Computed values

ScCoPtGa (F-43m), (110) facet, 8.7-Å-thick slab by DFT (PBEsol) -> work function φ 4.07 eV
Co2NiAl5 (I4mm), (100) facet, 7.9-Å-thick slab by v2-sregTM -> work function φ 4.59 eV
Rh4CoNi5 (C2/m), (100) facet, 19.1-Å-thick slab by DFT (PBEsol) -> work function φ 4.78 eV
HfAuZn4 (P6/mmm), (11-20) surface, 8.6 Å film by r2SCAN meta-GGA -> work function φ 4.33 eV